Computed values

MACE-MPA-0 (machine-learned potential) run on palmierite-type Ba₃Nb₂O₈, point defect Ge_{O} (2-fold site), 1 in every 32 substituted finished: energy of substitution = 6.91 eV
HSE run on Cr₂Ir intermetallic [Fd3̄m], point defect Sb_{Cr}, 1 in every 16 substituted (remark: doubtful: it includes the strain energy of another functional's geometry) finished: energy of substitution = 1.31 eV
HSE run on MnRhP [P31m], Cu substituting for Rh, 1 in 9 (remark: doubtful: it includes the strain energy of another functional's geometry) finished: energy of substitution = 1.99 eV
GGA-PBEsol run on C₃Hf₅Sn₂ [C2/m], point defect N_{C} (site 2 of 2), 1 in every 9 substituted (remark: doubtful: two programs disagree under PBEsol) finished: energy of substitution = -1.55 eV
r²SCAN+SOC run on Mg₈SiSn₃ [Pm3̄m], point defect Bi_{Sn}, 1 in every 6 substituted (remark: doubtful) finished: energy of substitution = 0.29 eV
vdW-DF3-opt2 run on Zr₃Pd₂Al intermetallic [P4/mmm], point defect Hf_{Zr} (next to 4 Al, 4 Pd and 4 Zr), 1 in every 12 substituted (remark: doubtful: it includes the strain energy of another functional's geometry) finished: energy of substitution = 0.12 eV
r²SCAN run on cobalt tungsten silicide Co₂WSi₂ [I4/mmm], point defect Ti_{W}, 1 in every 5 substituted finished: energy of substitution = -2.72 eV
HSE run on CaAu₂Al intermetallic [R3̄m], point defect Zr_{Ca}, 1 in every 8 substituted finished: energy of substitution = 1.03 eV